Calculated properties

compound & space group & case & method & result \\
\hline
Sn3Ge5 & P-4m2 & +0.75% biaxial strain in the (110) plane & r2SCAN meta-GGA & electronic density of states near the Fermi level (within about 0.2 eV) 0.031 states/eV per atom; E$_{strained}$ − E$_{unstrained}$ 0.950 meV/atom; average in-plane stress (σ$_{xx}$ + σ$_{yy}$)/2 (tensile > 0) 0.744 GPa \\
Rb$_{2}$NaLiSe$_{2}$ & P-4m2 & - & SevenNet-l3i5 (machine-learned potential) & Hill-averaged shear modulus G$_{H}$ 11.14 GPa; VRH-averaged elastic modulus E 28.17 GPa; elastic tensor component C$_{11}$ 39.30 GPa; elastic tensor component C$_{12}$ 8.65 GPa; elastic tensor component C$_{13}$ 13.79 GPa; elastic tensor component C$_{33}$ 28.88 GPa \\